First-principles data

Task: estimate the PBEsol on HSE06 geometries result for Mn on Ga's site next to Zn on Ga's site in wurtzite GaN (P63mc) (charge -1, spin 2, about Cs symmetry, nucleus: Ga with 4 N at 1.93 to 1.95 Å, 3.21 Å from the atom with the most spin, mean of 2 alike).
Answer: C_Q(⁶⁹Ga) -3.90 MHz and Voronoi spin population of the atom 0.013 electrons

Task: estimate the RPBE ΔSCF on r2SCAN+rVV10 geometries result for a Cl atom (bonded to 3 Co of the surface) of the adsorbed product of the step SiCl4 → SiCl3* + Cl* on bare Co(0001) slab (adsorbate coverage of 1.19 per nm²) (remark: not checked against measurements; the product may have lower forms).
Answer: ΔBE(Cl 2p3/2) vs. Cl bonded to Si in SiCl4(g) (adsorbate-free surface work function Φ added) -3.18 eV

Q: What does HSE06 (partly with r2SCAN force constants) + T-matrix and Boltzmann transport give for an interstitial Al atom in beta-Ga2O3 (q = +3, defect density 1×10²⁰ cm⁻³, without phonon-carrier scattering) (remark: the same calculation in r2SCAN missed its lab check on dopants that give free carriers; the defect's scattering is probably a little low; the longest shear waves are probably too slow)?
A: The ⟨τ_ph-def⁻¹⟩ at 1 THz (IFC perturbation only) is 2.9 ns⁻¹.

Q: What does PBEsol on HSE06 geometries give for substitutional Ga on the Si site neighboring substitutional Be on the Si site in 4H-SiC (4H polytype, charge 0, spin 1/2, on the hexagonal site of Si and the hexagonal site of Si, about C1 symmetry, nucleus: Si with 4 C at 1.86 to 1.90 Å, 1.86 Å from the atom with the most spin) (remark: not fully relaxed; probably depends on the cell's size)?
A: The Voronoi spin population of the atom is 0.002 electrons.

Q: What does r2SCAN with HSE06 band edges give for Re on Si's site in alpha-Si3N4 (P31c) (on the 6c site with 4 N neighbours at a mean 1.74 Å) (remark: spin-orbit coupling matters here, and is left out; less sure for a partly filled d or f shell; an unsure finite-size correction; the host's gap may be too narrow)?
A: The (−1/−4) defect level above the top of the valence band is 5.25 eV and the (−1/−4) defect level below the bottom of the conduction band is 0.88 eV.

Q: What does ωB97M-V/C-PCM//B3LYP-D4 give for Ge–O bond cleavage in Ge(SiH3)3-OH (a cluster model of SiGe) by HF together with H3O⁺ in aqueous solution (associative mechanism, 3 additional explicit waters, preformed etchant complex at 1 mol/L) (remark: this method missed its lab check; the change with temperature is unreliable; rough, as its top isn't a saddle)?
A: The log₁₀(k_TST/s⁻¹) per bond (80 °C, [preassociated etchant] = 1 M) is 7.1.

Q: What does rev-vdW-DF2//r2SCAN+rVV10 give for the reaction Si(tfac)4* + 4 H* (on O) → Si vacancy holding 4 H + Si(tfac)4(g) (tfac = trifluoroacetylacetonate) at a top Si atom (originally bonded to 4 O) on a-SiO2, 1.4 free OH per square nanometre (surface unit cell of 1.45 nm²) (remark: not checked against measurements; a state may be metastable; another Si also takes a fifth neighbour, which the equation doesn't show; crowded by its periodic images; one patch of a glass that a learned potential made; the site is in a strained three-membered ring; the surface is metastable, as it has a lower form)?
A: The desorption energy of the etching product is 2.25 eV.

Task: estimate the ωB97M-V//r2SCAN+rVV10 result for OH on an isolated monolayer of MoSe2 (coverage 0.66 per nm², reacted: split into O (on Mo) and SeH (with Se from the surface, unbound), 1 O-H bond opened) (remark: not checked against measurements; other products may be lower).
Answer: reaction energy for chemisorption from the gas, with reaction at the surface (negative = exothermic) -0.27 eV

Task: estimate the PBEsol ΔSCF on r2SCAN+rVV10 geometries result for a surface Ti atom (bonded to 5 O, and to O of the adsorbate; 0.8 Å below the adsorbate-free surface's top heavy atom) beside intact adsorbed O3 on clean anatase TiO2(101) surface (adsorbate coverage of 0.86 per nm²) (remark: less sure for a transition metal in a compound).
Answer: XPS chemical shift of Ti 2p3/2 from the substrate component -0.04 eV

Task: estimate the ωB97X-D3(BJ) result for gaseous Co(CO)2(NO)(thf) (name: dicarbonyl(nitrosyl)(tetrahydrofuran)cobalt).
Answer: Hirshfeld atomic charge of Co 0.03 e, net Hirshfeld charge of each carbonyl (CO) ligand -0.02 e, Hirshfeld partial charge on the nitrosyl group -0.21 e and Hirshfeld charge on the tetrahydrofuran ligand 0.21 e

Q: What does r2SCAN+rVV10 give for a surface O atom (bonded to Ga, and to Ti of the adsorbate; 0.1 Å below the adsorbate-free surface's top heavy atom) beside the adsorbed product of the step O-H* + TiCl4 → O-TiCl3* + HCl on (110)-oriented GaAs whose outermost Ga atoms each carry one OH and whose outermost As atoms each carry one H (adsorbate coverage of 0.74 per nm²) (remark: the surface is metastable, as it has a lower form; the product may have lower forms)?
A: The d(O–Ga) is 1.87 Å and the distance from surface O to the bonded Ti atom of the adsorbate is 1.70 Å.

Q: What does PBE0-D3(BJ)/SMD//B3LYP-D4 give for the aqueous cleavage of the Sn-O bond of Sn(OH)3-OSi(OH)3 (a cluster model of a silicate of Sn) by acid hydrolysis with H3O⁺ (1 M etchant, +3 explicit H2O, hydrolytic cleavage) (remark: this method missed its lab check; includes the metal's uptake of water; the metal may hold too few waters; forms with a further bridge, which can be much lower, were left out)?
A: The G_rel of the product complex (25 °C, reference: infinitely separated reactants) is -16.8 kJ mol⁻¹.

Task: estimate the HSE06 ΔSCF on r2SCAN+rVV10 geometries result for an O atom (in C4H13N2OSn; bonded to H and Sn; donating an H bond to O) of the adsorbed product of the step O-Sn(NMe2)3* + H2O → O-Sn(NMe2)2(OH)* + HNMe2 (earlier: Sn(NMe2)4 binds at O-H and loses NMe2 as HNMe2) on am-InGaZnO4 with a surface OH concentration of 6.9 per nm² (adsorbate coverage of 0.86 per nm²) (remark: not checked against measurements; one small patch, and a learned potential made the glass; the surface is metastable, as it has a lower form; the product may have lower forms).
Answer: O 1s binding energy shift relative to O bonded to 2 H in gas-phase H2O -4.58 eV

Q: What does r2SCAN meta-GGA give for a vacancy on the Al sublattice neighboring substitutional C on the Al site in α-Al2O3 (charge +3, C3 symmetry, atom: the defect's C, with 3 O as neighbours) (remark: the ground state's spin is unsure)?
A: The on-site IFC along the stiffest principal axis (rest of the lattice fixed) is 72.7 eV/Å², the on-site force constant along the intermediate principal axis (all other atoms fixed) is 72.2 eV/Å² and the self-force constant along the softest principal axis with the rest of the lattice frozen is 22.8 eV/Å².

Q: What does DFT (PBEsol) give for Ni diffusion along the coincidence interface of Rh(111) with β-Si3N4(0001) (matched at 25:3 surface cells, rotated by 30°, Si3N4 strained by 2% and 2%) (remark: the same calculation in r2SCAN missed its lab check; an idealized interface)?
A: The E_segr vs the solute in its ground-state site in bulk Rh (<0 = bound) is -0.38 eV.

Q: What does LAK on r2SCAN geometries give for the P63mc phase of AlN incorporating 1.3×10²¹ O atoms per cm³ in place of 2.78% of its N atoms (periodically repeated neutral dopants, lattice constants fixed at the undoped r2SCAN values, no SOC) (remark: not checked against measurements; the sampled k-points may miss some valleys)?
A: The Fermi level referenced to the CBM in the charged, jellium-compensated undoped cell with as many conduction electrons is 0.851 eV.